Simulation summary

Cd₃SSe₂ in Cm, monoclinic
functional: r²SCAN
remark: doubtful: it includes the strain energy of another functional's geometry
formation energy: -0.76 eV per atom

ZnGaPS in R3m, rhombohedral
functional: SevenNet-l3i5 (machine-learned potential)
volume: 20.6 Å³ per atom

Sc₂InGaO₆ in R3, rhombohedral, +1.5% biaxial strain in the (0001) plane
functional: PBE
energy relative to the unstrained cell: 5.292 meV/atom
mean in-plane stress, positive in tension: 4.910 GPa

ordered Ge₀.₉Si₀.₁ in R3m, rhombohedral
functional: PET-OMat-S (machine-learned potential)
shear modulus (Hill average): 44.21 GPa
Young's modulus (Hill average): 105.7 GPa
Poisson's ratio (Hill average): 0.195
Vickers hardness (empirical estimate): 6.675 GPa
longitudinal speed of sound in a polycrystal: 4.926 km/s
transverse speed of sound in a polycrystal: 3.031 km/s

Hf₃P₂S₃ in P6̄2m, hexagonal
functional: PBEsol
volume: 18.7 Å³ per atom

VAsCl in Amm2, orthorhombic, -1.5% biaxial strain in the (100) plane
functional: PBE+D3(BJ)
density of states within about 0.4 eV of the Fermi level: 0.652 states/eV per atom
spin polarisation near the Fermi level: 6.56 %
energy relative to the unstrained cell: 2.984 meV/atom
mean in-plane stress, positive in tension: -1.893 GPa

ordered WS₀.₅Se₁.₅ in P3̄m1, trigonal
functional: PBE+D3(BJ)
lowest optical phonon at the zone centre (negative if imaginary): 18.25 cm⁻¹

HfTi7Si7Ge in Pm, +3% biaxial strain in the (001) plane
functional: r²SCAN
lattice constant a: 6.786 Å
lattice constant b: 3.772 Å
lattice constant c: 9.925 Å
density: 5.116 g/cm³
mean distance to the nearest neighbour: 2.521 Å
shortest distance from Ge to its first shell of neighbours: 2.509 Å

BiSbS₃ in C2, monoclinic, +1% biaxial strain in the (001) plane
functional: PBEsol
electron effective mass: 0.32 electron masses

Ru2Ni in Cmme, on the lattice of Fe2Ni
functional: LDA
density of states within about 0.2 eV of the Fermi level: 1.521 states/eV per atom

ordered Mg₀.₅Zn₀.₅O in R3m, rhombohedral
functional: r²SCAN
formation energy: -2.23 eV per atom

PbBr₂ in P4₂/mnm, tetragonal, -1% biaxial strain in the (001) plane
functional: PBEsol
calculated smallest direct gap: 2.607 eV
experiment: unstrained PbBr2 (Pnma): band gap = 4.23 eV (from exciton spectrum)

TaPt3SSe7 in P3m1
functional: LDA
density of states within about 0.4 eV of the Fermi level: 0.338 states/eV per atom

alpha-Ge
functional: PBEsol
remark: doubtful: it includes the strain energy of another functional's geometry
energy relative to the lonsdaleite structure: -17.01 meV/atom

CuAl₂ in I4/mmm, tetragonal, +2.4% biaxial strain in the (001) plane
functional: EAM (force field)
energy relative to the unstrained cell: 8.320 meV/atom
mean in-plane stress, positive in tension: 4.124 GPa

Fe₅Co₂PdNi₂ in P4/mmm, tetragonal
functional: PET-OMat-S (machine-learned potential)
volume: 12.0 Å³ per atom